Simulation summary

Task: estimate the r2SCAN result for chlorine at the oxygen position (Cl_O) (site 3 of 4) in Gd₂Mo₃O₁₂ (P-42₁m) (1-in-24 replacement) (remark: doubtful: it includes the strain energy of another functional's geometry).
Answer: energy of substitution 2.64 eV

Task: estimate the r2SCAN result for the (11-20) Sc₄Au₂CuGa surface (R-3m) (9.4 Å thick).
Answer: surface energy γ 1.23 J m⁻²

Q: What does SevenNet-0 (machine-learned potential) give for the (110) NiAuSn₃ surface (P2₁/c) (9.2 Å thick)?
A: The surface energy γ is 0.30 J m⁻².

Q: What does HISS give for the (10-10) CdCN₂ surface (R-3m) (5.1 Å thick) (remark: doubtful: it includes the strain energy of another functional's geometry)?
A: The surface energy γ is 1.02 J m⁻².